HSE06 predicts that RbCd2F5 (Immm) has a calculated least direct gap of 5.86 eV and a calculated band gap with spin-orbit coupling of 5.52 eV.
HSE06 gives U2NpO6 (P-3m1) a calculated least direct gap of 1.74 eV.